Computed values

HSE12s run on YMo2Si2C (space group No. 123), neutral Y_i defect, 48-atom cell finished: density of states N(E) averaged over approximately E_F ± 0.4 eV = 0.392 states/eV per atom
HISS run on Co3NiSi8 (space group P4/mmm), Al substituting for Co (site 1 of 2), 1 in 12 finished: density of states N(E) averaged over approximately E_F ± 0.4 eV = 0.142 states/eV per atom
HSEsol run on IrCu2Al3 (space group No. 123), neutral N_i defect, 24-atom cell finished: density of states N(E) averaged over approximately E_F ± 0.4 eV = 0.214 states/eV per atom
DFT-r2SCAN run on AgGa2Se4 (space group No. 111), Li_Ag defect, 1 in 4 finished: density of states N(E) averaged over approximately E_F ± 0.4 eV = 0.415 states/eV per atom
DFT-r2SCAN run on L12 Fe3Ga, Pb_Ga defect, 1 in 8 finished: density of states N(E) averaged over approximately E_F ± 0.4 eV = 0.462 states/eV per atom, spin polarization P close to the Fermi level = -37.45 %, total spin magnetic moment of the cell = 59.31 μ_B, maximum spin magnetic moment on a single atom = 2.648 μ_B
DFT-HSE06 run on Nb5MoC6 (space group No. 189) finished: density of states N(E) averaged over approximately E_F ± 0.4 eV = 0.566 states/eV per atom, G_Hill = 130.8 GPa, isotropic Young's modulus in the Voigt–Reuss–Hill (VRH) scheme = 343.7 GPa, highest Gamma-point phonon wavenumber of the calculated cell = 708.3 cm⁻¹, mixing enthalpy with respect to P-6m2 MoC and P-6m2 NbC = 14.98 meV atom⁻¹, Poisson's ratio (Voigt–Reuss–Hill average) = 0.314
DFT-HSE06 run on YRh2Pt (space group No. 12) finished: density of states N(E) averaged over approximately E_F ± 0.4 eV = 0.459 states/eV per atom
DFT-HSE06 run on GdPt2Si2 (space group No. 129), Co_Pt defect (5-fold site), 25% Co (remark: doubtful: the cells may be in different spin or electronic states, so their differences needn't come from the stated change) finished: density of states N(E) averaged over approximately E_F ± 0.4 eV = 0.376 states/eV per atom, spin polarization P close to the Fermi level = 4.92 %, total spin magnetic moment of the cell = 14.76 μ_B